Simulation summary

Formula; Symmetry; Theory; Result
Ba2Sb2Te5; Pbam; r²SCAN; "ρ 5.63 g/cm3; energy relative to competing phases 5 meV per atom; cohesive energy (E_coh) 3.29 eV/atom"
W6Ge; Cmcm; r²SCAN; "ρ 17.10 g/cm3; energy relative to competing phases 113 meV per atom; cohesive energy (E_coh) 7.27 eV/atom; density of states at the Fermi level 0.43 per eV per atom"
CsRbSrSi4; R3; r²SCAN; "ρ 3.02 g/cm3; energy relative to competing phases 28 meV per atom; cohesive energy (E_coh) 3.37 eV/atom"
AlSnAsO4; Pnma; r²SCAN+rVV10; "ρ 5.22 g/cm3; energy relative to competing phases 117 meV per atom; cohesive energy (E_coh) 5.17 eV/atom"
Mo5Si2; I4_1/amd; r²SCAN; "ρ 8.81 g/cm3; energy relative to competing phases 62 meV per atom; cohesive energy (E_coh) 5.64 eV/atom; density of states at the Fermi level 0.44 per eV per atom"
Na2MgMoO4; Pmn2_1; r²SCAN; "ρ 3.75 g/cm3; energy relative to competing phases 150 meV per atom; cohesive energy (E_coh) 4.71 eV/atom"
HgCdO2; Pnnm; r²SCAN+rVV10; "ρ 9.75 g/cm3; energy relative to competing phases 67 meV per atom; cohesive energy (E_coh) 2.77 eV/atom"
PrNiGe3; Cmmm; r²SCAN; "ρ 7.32 g/cm3; energy relative to competing phases 5 meV per atom; density of states at the Fermi level 0.27 per eV per atom"